Computed values

Task: estimate the PBEsol result for antipolar Pbca-Hf0.5Zr0.5O2 with 12.5% of the host cations replaced by scandium and 12.5% by tantalum (σ = 0, single SQS configuration, Hf12Zr12Sc4Ta4O64) (remark: not checked against measurements).
Answer: energy relative to the polar orthorhombic Pca2_1 phase -14.3 meV per formula unit

Task: estimate the r2SCAN+rVV10 result for antipolar orthorhombic Pbca HfO2 with an ytterbium cation fraction of 18.8% and a compensating oxygen-vacancy concentration of 4.69% of O sites (σ = 0, single SQS configuration, Hf26Yb6O61) (remark: not checked against measurements; the polar phase is strongly distorted; a more distorted form of the stress-free polar phase is lower; the antipolar phase is strongly distorted).
Answer: energy relative to the polar orthorhombic Pca2_1 phase -31.1 meV per formula unit

Task: estimate the LDA result for antipolar orthorhombic (Pbca) HfO2 with Dy on 12.5% of the cation sites and compensating vacancies on 3.12% of the O sites (stress-free, one quasi-random Hf28Dy4O62 cell) (remark: not checked against measurements).
Answer: energy relative to the polar orthorhombic Pca2_1 phase -2.7 meV per formula unit

Task: estimate the LDA result for tetragonal (P42/nmc) HfO2 doped with Si on 6.25% of the cation sites, plus uncompensated vacancies on 1.56% of the O sites (σ = 0, single SQS configuration, Hf30Si2O63) (remark: the same calculation in r2SCAN+rVV10 missed its lab check; the tetragonal cell is distorted, and is tetragonal only on average).
Answer: energy relative to the polar orthorhombic Pca2_1 phase -1.0 meV per formula unit

Task: estimate the HSE06 on r2SCAN+rVV10 geometries result for antipolar orthorhombic Pbca Hf0.5Zr0.5O2 with a nickel cation fraction of 9.38% and a compensating oxygen-vacancy concentration of 4.69% of O sites (σ = 0, single SQS configuration, Zr15Hf14Ni3O61) (remark: not checked against measurements; an electronic state is unsure).
Answer: energy relative to the polar orthorhombic Pca2_1 phase -10.2 meV per formula unit

Q: What does PBEsol give for antipolar orthorhombic (Pbca) ZrO2 with Ce on 6.25% of the cation sites, with the dopants filling adjacent cation planes in turn, normal to the polar phase's c axis (fully relaxed Zr30Ce2O64 supercell) (remark: not checked against measurements)?
A: The energy relative to the polar orthorhombic Pca2_1 phase is -8.5 meV per formula unit.

Q: What does PBEsol give for antipolar orthorhombic Pbca Hf0.5Zr0.5O2 with a titanium cation fraction of 9.38% (σ = 0, single SQS configuration, Zr15Hf14Ti3O64) (remark: not checked against measurements)?
A: The energy relative to the polar orthorhombic Pca2_1 phase is -8.5 meV per formula unit.

Q: What does r2SCAN give for monoclinic (P21/c) HfO2 with Al on 6.25% of the cation sites and Nb on 6.25% of the cation sites (stress-free, one quasi-random Hf28Al2Nb2O64 cell) (remark: not checked against measurements)?
A: The energy relative to the polar orthorhombic Pca2_1 phase is -61.0 meV per formula unit.

Task: estimate the r2SCAN result for t-phase ZrO2 (P42/nmc) doped with 6.25% Y (cation-site basis) and 3.12% F (anion-site basis) (σ = 0, single SQS configuration, Zr30Y2O62F2) (remark: the same calculation in r2SCAN+rVV10 missed its lab check).
Answer: energy relative to the polar orthorhombic Pca2_1 phase 29.8 meV per formula unit

Q: What does HSE06 on r2SCAN+rVV10 geometries give for antipolar orthorhombic Pbca Hf0.5Zr0.5O2 with a magnesium cation fraction of 6.25% and a compensating oxygen-vacancy concentration of 3.12% of O sites (σ = 0, single SQS configuration, Hf15Zr15Mg2O62) (remark: not checked against measurements)?
A: The energy relative to the polar orthorhombic Pca2_1 phase is -5.6 meV per formula unit.

Task: estimate the PBEsol result for antipolar Pbca-ZrO2 with 3.12% of the host cations replaced by yttrium and 3.12% by tantalum (σ = 0, single SQS configuration, Zr30YTaO64) (remark: not checked against measurements).
Answer: energy relative to the polar orthorhombic Pca2_1 phase -11.7 meV per formula unit

Q: What does r2SCAN+rVV10 give for co-substituted orthorhombic HfO2 (space group Pbcn, No. 60) with 3.12% V occupancy of the cation sites and 1.56% N occupancy of the anion sites (σ = 0, single SQS configuration, Hf31VO63N) (remark: not checked against measurements)?
A: The energy relative to the polar orthorhombic Pca2_1 phase is 52.0 meV per formula unit.